[r²SCAN] In-Ga-Zn oxide (amorphous, 2:3:1 metal atomic ratio), In atom (with a share of the trapped electrons; neighbours O at 2.19, 2.20, 2.26, 2.28 and 2.44 Å; nearest metal Ga at 3.07 Å; 1.91 Å from the defect) at an O vacancy (charge 0; the missing O was bonded to 2 In and 2 Ga; nearest metals Ga at 1.7 Å, In at 1.9 Å, Ga at 2.6 Å, In at 2.7 Å and Ga at 3.6 Å) (remark: such values missed their lab check, which had only other elements; a learned potential made the glass): quadrupole coupling C_Q of ¹¹⁵In = 143 MHz, field-gradient asymmetry η = 0.37
[ωB97M-V/SMD//B3LYP-D4] first transition state in the aqueous cleavage of the Si-O bond of Si(CH3)(OH)2-OSiH3 (a cluster model of a low-k organosilicate) by acid hydrolysis with H3O⁺, no further explicit waters, etchant at 1 mol/L, associative path; at this point: Si-O forms: Si-O Wiberg bond order (bond to the leaving group) = 0.46, intrinsic atomic orbital charge on the central Si = 1.84 e, intrinsic atomic orbital charge on the leaving O = -0.80 e, Si-O Wiberg bond order (forming bond) = 0.08
[PBEsol ΔSCF on HSE06 geometries] all-amorphous Al2O3-on-In3GaZn2O8 stack, In atom (bonded to 4 O at 2.08 to 2.16 Å and 1 N at 2.19 Å; bonded to the added N; 6.4 Å into the amorphous In3GaZn2O8 from the interface) at an O vacancy with added N (charge +1; 7.0 Å into the amorphous In3GaZn2O8 from the interface) in a stack (remark: atoms' shifts narrowly missed their lab check; one small model of the interface; includes a wider rearrangement of the stack): core-level In 3d binding-energy shift (relative to the same atom without the defect) = 0.37 eV, initial-state part of the In 3d shift (relative to the same atom without the defect) = 0.46 eV, final-state (screening) part of the In 3d shift (relative to the same atom without the defect) = -0.09 eV
[GGA-PBEsol] Ti_Al substitutional defect at the Al3Sc(111)/Ru(0001) coincidence-lattice interface, one solute atom per 0.87 nm², matched at 3:13 surface cells, rotated by 16.1°, Ru strained by 2.7% and 2.7% (remark: the same calculation in r2SCAN missed its lab check; an idealized interface, with no sites tried inside the Ru; the conductor would break within itself first): Rice-Wang change in the work of separation per solute atom (negative if embrittling) (solute on the Ru fracture surface) = 0.23 eV
[LAK on r2SCAN geometries] anatase TiO2 (I41/amd) with a 3.12% Cl fraction on the O sublattice (1.8×10²¹ cm⁻³), periodic array of neutral dopants, at the undoped r2SCAN lattice, site symmetry m, no spin-orbit coupling (remark: not checked against measurements): Fermi level above the conduction band edge (undoped host with as many electrons in rigid bands) = 0.437 eV, density of states at the Fermi level (undoped host with as many electrons in rigid bands) = 8.8e+21 per eV per cm³
[rev-vdW-DF2] low-cristobalite SiO2(101) (single-silanol coverage: 4.9 nm⁻²), band of the O-H stretch of OH bonded to Al and Hf (one mode per cell) at the reacting site after the step Hf-O-H* + AlMe3 → Hf-O-AlMe2* + CH4 (earlier: HfCl4 binds at O-H and loses Cl as HCl, then H2O replaces the grafted group's Cl with OH, releasing HCl (three times)), 1.6 nm² cell (remark: not checked against measurements; the product may have lower forms): infrared intensity (per cell, field normal to the surface) = 23 km/mol
[ωB97M-V/C-PCM//B3LYP-D4] reaction of the HF2⁻ ion with SiH(GeH3)(OH)-H (a cluster model of SiGe) in water that breaks the Si-H bond, 3 further explicit waters, etchant at 1 mol/L, associative path (remark: this method missed its lab check): Gibbs energy of the reactant complex relative to the separated reactants (25 °C) = 24.3 kJ/mol, Gibbs energy of the first transition state relative to the separated reactants (Si-F forms, 25 °C) = 55.3 kJ/mol, Gibbs energy of the intermediate relative to the separated reactants (adduct, 25 °C) = 21.7 kJ/mol, Gibbs energy of the second transition state relative to the separated reactants (Si-H breaks and H transfer, 25 °C) = 52.1 kJ/mol, Gibbs energy of the product complex relative to the separated reactants (25 °C) = -90.8 kJ/mol
[HSE06 on r2SCAN geometries] amorphous Ga-Zn oxide (Ga:Zn = 1:2), Ga atom (bonded to 4 O; 3.46 Å from the defect) at an O vacancy (charge 0; the missing O was bonded to 2 Ga and 2 Zn; nearest metals Ga at 1.5 Å, Zn at 1.5 Å, Ga at 1.9 Å, Zn at 2.9 Å and Ga at 3.5 Å) (remark: such values missed their lab check; a learned potential made the glass): quadrupole coupling C_Q of ⁷¹Ga = 14.0 MHz
[HSE06 + one-dimensional multiphonon theory] 4H-SiC, pair made of a Sc dopant on a Si site and the C self-interstitial (Sc(Si)–C(i)), on the quasi-cubic site of Si, net spin 0 μB at charge +1 and 1 μB at charge 0 (remark: from an extrapolated curve; such values missed their lab check badly, and real capture can be far faster): direct multiphonon capture cross-section at 300 K (hole capture at charge 0) = 5.9e-18 cm², direct multiphonon capture cross-section at 150 K (hole capture at charge 0) = 4e-18 cm², direct multiphonon capture cross-section at 450 K (hole capture at charge 0) = 1.1e-17 cm², direct multiphonon capture coefficient at 300 K (hole capture at charge 0) = 5.4e-11 cm³/s, activation energy of the capture cross-section near 300 K (hole capture at charge 0) = 0.03 eV
[r2SCAN+rVV10//rev-vdW-DF2] elementary step SiI2OCH(CH3)2* → SiIOCH(CH3)2* + I* at the Si/Ti-terminated (0001) surface of Ti5Si3 (remark: the same calculation in rev-vdW-DF2 missed its lab check; run without spin, with rev-vdW-DF2's change with spin added; the program warned about an electronic state; the barrier may be far too high, as the path may not begin at the reactant's lowest pose): activation barrier from the adsorbed reactant = 0.64 eV
[r2SCAN+rVV10] MoO2Cl2 adsorbed on Cu(100), with half a layer of Cl in fourfold hollows (c(2×2)), coverage 0.99 per nm², intact: net Bader charge on the adsorbate = -0.02 e, work function change on adsorption = 0.19 eV
[RPBE on rescaled rev-vdW-DF2 geometries] Pd substituting for one Si atom at a depth of 0.4 Å in Si-terminated NbSi2(10-12) (remark: the same calculation in rev-vdW-DF2 missed its lab check on pure metals): substitution energy (Pd taken from solid Pd, Si returned to solid Si) = 0.44 eV, segregation energy (from the like site 4.1 Å deep, negative if this site is favored) = -0.96 eV
[r2SCAN+rVV10//rev-vdW-DF2] the reaction Si2H6* → 2 SiH3* on Ni/Si-terminated NiSi(010) (axes b < a < c) (remark: the same calculation in rev-vdW-DF2 missed its lab check; an adsorbate has partly split): activation barrier from the adsorbed reactant = 0.41 eV
[r2SCAN+rVV10 on rescaled r2SCAN geometries] Pt (Fm-3m), interstitial P, most stable site, P next to 6 Pt, P taken from PH3 with release of H2 (remark: not checked against measurements; run without spin, though r2SCAN would give the crystal moments): solution energy (without zero-point energy) = 0.48 eV, solution energy (with zero-point energy from r2SCAN) = 0.32 eV
[r2SCAN+rVV10 on rescaled rev-vdW-DF2 geometries] a layer of atomic O on the Mo/Si-terminated tetragonal MoSi2(110) surface, 5.6 O atoms/nm² (remark: the same calculation in rev-vdW-DF2 missed its lab check on pure metals): mean adsorption energy per O atom (O taken from gaseous H2O minus H2, negative if exothermic) = -0.96 eV
[r2SCAN+rVV10//rev-vdW-DF2] CHCCH(O)CHCCH* + O* -> CHCCHCH(O)CC* + OH* on Rh (100) (remark: the same calculation in rev-vdW-DF2 missed its lab check): activation barrier from the separately adsorbed reactants = 1.60 eV
[r²SCAN] fluorinated MgO(111), with 13.1 bridging F per nm², recoil ejection of MgF3 from the surface, kick along the outward normal to the group MgF3 as a whole with ligands that it shared with its neighbours, which has 3 Mg-O and 6 F-Mg bonds to the surface and whose Mg lies 0.96 Å below the highest atom, 0.91 nm² cell at 0 K: mean length of its Mg-O bonds to the surface (before the kick) = 2.10 Å, mean length of its F-Mg bonds to the surface (before the kick) = 1.96 Å, mean Mg-F bond length within the group (before the kick) = 1.96 Å, total Bader charge of the group (before the kick) = -0.90 e, Bader charge of the kicked Mg (before the kick) = 1.68 e, mean Bader charge of the Mg bonded to it (before the kick) = 1.68 e
[HSE] H_i close to the Ge(001)–HfO2 boundary, 0.5 Å into the Ge from interface 2, the lower (001) face of Ge against HfO2, bonded to 1 O at charge +1, bonded to 1 O at charge -1 (remark: one site in one model; one charge is only metastable; the H stays a proton, with its electrons on the stack's own atoms; its depth differs with its charge; this method missed its lab check): transition level above valence band of Ge (+1/-1) = 0.81 eV, transition level below conduction band of Ge (+1/-1) = -0.15 eV, transition level above valence band of amorphous HfO2 (+1/-1) = 2.61 eV, transition level below conduction band of amorphous HfO2 (+1/-1) = 2.95 eV, transition level above valence band of Ge (0/-1) = -1.61 eV, transition level below conduction band of Ge (0/-1) = 2.27 eV
[r2SCAN+rVV10 on rescaled rev-vdW-DF2 geometries] atomic F on the Ir(100) surface, 1.7 F atoms/nm², most stable site (remark: the same calculation in rev-vdW-DF2 missed its lab check on pure metals; the real surface reconstructs, unlike this one): adsorption energy (F taken from gaseous HF minus ½ H2, negative if exothermic) = -0.19 eV
[RPBE//r2SCAN+rVV10] initially clean Al(100) after adsorption of 9.4 Br atoms per nm², reaction HBr(g) → Br(surface) + 1/2 H2(g), 1.27 nm² cell (remark: r2SCAN+rVV10 missed its lab check; a rebuilt layer, which a real surface needn't reach): mean reaction energy (from zero up to this coverage) = -1.03 eV
[r2SCAN-D4//ωB97X-D3(BJ)] protonolysis reaction W(CH3)5(NH2)(g) + NH3(g) → W(CH3)4(NH2)2(g) + CH4(g) (remark: the same calculation in ωB97M-V missed its lab check on activation energies): activation enthalpy at 298 K (from separated reactants, singlet path) = 44.7 kJ/mol
[RPBE] InAs (F-43m), under a constant hydrostatic pressure of 4 GPa, in shear on (111) along [11-2], other stresses relaxed, stress and strain counted from the hydrostatic state: true shear stress (at 1.4% shear strain) = 0.26 GPa, true shear stress (at 3.5% shear strain) = 0.64 GPa, true shear stress (at 7% shear strain) = 1.19 GPa, true shear stress (at 10.5% shear strain) = 1.64 GPa, true shear stress (at 14% shear strain) = 2.01 GPa, true shear stress (at 17.5% shear strain) = 2.30 GPa
[r2SCAN on HSE06 geometries] cubic In2O3, pair made of a N dopant on an O site and a missing In atom (N(O)–v(In)), charge +1, spin 1/2, on the In site with 6 O at a mean 2.19 Å, about C1 symmetry, nucleus: In with 5 O at 2.09 to 2.24 Å, 3.45 Å from the atom with the most spin (remark: this charge is never the stable one): quadrupole coupling eQVzz/h of ¹¹⁵In = -143 MHz, net spin on the atom (in its Voronoi cell) = 0.001 electrons
[rev-vdW-DF2] AlH(CH3) adsorbed on the I-precovered (5.2 nm⁻²), Al/Sc-terminated Al3Sc(111) surface, 1.16 nm² cell: net Bader charge on the adsorbate = 0.11 e, work function change on adsorption = 0.00 eV, highest harmonic wavenumber of the adsorbate = 3019 cm-1